Calculated properties

With r2SCAN, we obtain for an O atom (bonded to 2 In and 2 Zn; 3.34 Å from the defect) at an O vacancy holding one H (charge +1; as H on metal; the missing O was bonded to 3 Ga and 1 Zn; nearest metals Ga at 2.1 Å, Zn at 2.2 Å, Ga at 2.4 Å, Ga at 2.5 Å and Ga at 3.1 Å) in low-density amorphous InGaZnO4 (5.53 g/cm³) (remark: not checked against measurements; a learned potential made the glass; the structure isn't a minimum in HSE06; without the cell's charged background, about 0.2 eV higher per unit of positive charge; with the core hole its sign may differ) a ΔEB(O 1s, initial state) with respect to the pristine-film O average of 0.61 eV and an O 1s BE shift (initial state only, same atom, defective minus pristine) of 0.39 eV.